Simulation summary

[r2SCAN] Mg1 Rh3 Sc2 (No. 164): width of hyperbolic range = 0.00 eV, mean interband ε2 from 800 to 2500 nm = 41